Calculated properties

| Crystal | Space group | System | Method | Occupied surface-state level above the bulk VBM [eV] | Mean in-plane tensile surface stress [N/m] |
|---|---|---|---|---|---|
| CaMgMnF₆ (calcium magnesium manganese fluoride) | P3̄1c, No. 163 | (101̄2) slab, top layer F, then F and F | r2SCAN+U | 0.41 | 0.7 |
| spinel CdLu₂S₄ | - | (110) slab, top layer a half-occupied layer of Lu, then S | DFT (r2SCAN) | 0.64 | 0.0 |